Compound  Space group  Functional  Result
Ta4RhNi  I422  PBEsol  elastic stiffness c33 416.1 GPa; elastic stiffness c44 84.17 GPa; Poisson's ratio (Voigt–Reuss–Hill average) 0.350; longitudinal wave velocity of the polycrystalline aggregate 4.737 km s⁻¹; v$_{t}$ (polycrystal) 2.278 km s⁻¹; elastic Debye temperature θ$_{D}$ 302.8 K
ordered TaW$_{0.8}$Mo$_{0.2}$  P4/mmm  r²SCAN  elastic stiffness c33 363.6 GPa; elastic stiffness c44 56.79 GPa; Poisson's ratio (Voigt–Reuss–Hill average) 0.378; longitudinal wave velocity of the polycrystalline aggregate 4.469 km s⁻¹; v$_{t}$ (polycrystal) 1.978 km s⁻¹; elastic Debye temperature θ$_{D}$ 259.8 K
Hg$_{3}$Mg$_{3}$S$_{4}$Se$_{2}$  P3m1  PBEsol  elastic stiffness c33 82.85 GPa; elastic stiffness c44 12.99 GPa; Poisson's ratio (Voigt–Reuss–Hill average) 0.372; longitudinal wave velocity of the polycrystalline aggregate 3.774 km s⁻¹; v$_{t}$ (polycrystal) 1.703 km s⁻¹; elastic Debye temperature θ$_{D}$ 195.1 K
Sr-Ir-Pt-Al compound Sr$_{2}$IrPt$_{3}$Al$_{4}$  P-4m2  PBEsol  elastic stiffness c33 154.9 GPa; elastic stiffness c44 46.14 GPa; Poisson's ratio (Voigt–Reuss–Hill average) 0.337; longitudinal wave velocity of the polycrystalline aggregate 4.245 km s⁻¹; v$_{t}$ (polycrystal) 2.107 km s⁻¹; elastic Debye temperature θ$_{D}$ 263.5 K
TaNb2W4Cu  R-3m  PBEsol  elastic stiffness c33 413.1 GPa; elastic stiffness c44 73.10 GPa; Poisson's ratio (Voigt–Reuss–Hill average) 0.340; longitudinal wave velocity of the polycrystalline aggregate 4.900 km s⁻¹; v$_{t}$ (polycrystal) 2.414 km s⁻¹; elastic Debye temperature θ$_{D}$ 321.0 K
calcium indium selenide (CaIn$_{2}$Se$_{4}$)  P-42m  PBEsol  elastic stiffness c33 31.72 GPa; elastic stiffness c44 2.26 GPa; Poisson's ratio (Voigt–Reuss–Hill average) 0.404
Sc$_{2}$NaSbO$_{6}$  R3  PBEsol  elastic stiffness c33 196.7 GPa; elastic stiffness c44 58.73 GPa; Poisson's ratio (Voigt–Reuss–Hill average) 0.294; longitudinal wave velocity of the polycrystalline aggregate 6.864 km s⁻¹; v$_{t}$ (polycrystal) 3.708 km s⁻¹; elastic Debye temperature θ$_{D}$ 535.6 K
Ti-Li-Pd-Zn compound Ti$_{8}$LiPdZn$_{2}$  I4/mmm  PBEsol  elastic stiffness c33 135.8 GPa; elastic stiffness c44 74.67 GPa; Poisson's ratio (Voigt–Reuss–Hill average) 0.326; longitudinal wave velocity of the polycrystalline aggregate 5.678 km s⁻¹; v$_{t}$ (polycrystal) 2.885 km s⁻¹; elastic Debye temperature θ$_{D}$ 384.6 K